r²SCAN predicts that orthorhombic Ta₂Nb₃Mo in Cmmm, No. 65 has a width of the hyperbolic frequency range of 0.00 eV and an average interband dielectric loss factor ε″ over the 800–2500 nm band of 24.